Fe₃AsO₇ (R3m), FM
functional: GGA-PBE
highest spin moment of any atom: 4.030 μB

MgCd₂CuO₄ (Amm2)
functional: SCAN
highest spin moment of any atom: 0.677 μB

Na₅CoF₈ (R3̄m)
functional: PBE+U
highest spin moment of any atom: 3.260 μB

V₂Se₃Te, ultrathin sheet, in the unit cell of Mo₂Se₃Te
functional: GGA-PBEsol
highest spin moment of any atom: 0.944 μB

NbFeB (P6̄2m)
functional: revPBE
remark: doubtful
highest spin moment of any atom: 0.182 μB

MoMnO₄ (Cmmm)
functional: rVV10
highest spin moment of any atom: 3.340 μB

Mn₂OS (P2₁/m), biaxially strained by -2.4% in the (100) plane
functional: LDA+U
highest spin moment of any atom: 4.276 μB

Sr₂Lu₂MnO₆ (Cmce)
functional: r²SCAN
highest spin moment of any atom: 4.150 μB

CrN (I4/mmm), biaxially strained by +0.5% in the (001) plane
functional: LDA
highest spin moment of any atom: 2.051 μB
experimental value: unstrained CrN (phase not stated): ordered moment 2.36 μB (for Cr, 4.2 K, low-temperature distorted phase, neutron diffraction)

GdZnTl (P6₃/mmc)
functional: LDA
highest spin moment of any atom: 6.981 μB

Pd2NiCd (Pmm2), spins ferromagnetic
functional: TPSS
highest spin moment of any atom: 0.301 μB

ZnCdCuO3 (P4mm)
functional: HSE03
remark: doubtful: a missing or small moment may come from starting with too little spin, or none
highest spin moment of any atom: 0.003 μB

Tl₂MnO₂F (C2/m)
functional: PBE+U
highest spin moment of any atom: 4.560 μB

CrVO₄-III, [001] axis strained uniaxially by -1%
functional: PW91
highest spin moment of any atom: 2.906 μB
experimental value: unstrained CrVO4 (Cmcm): ordered moment 2.1 μB (for Cr, 4.2 K)

SrLa₃Ni₂O₈ (Amm2)
functional: PBE+U
highest spin moment of any atom: 1.660 μB

Mn₃TeO₆ (R3)
functional: GGA-PBEsol
highest spin moment of any atom: 4.345 μB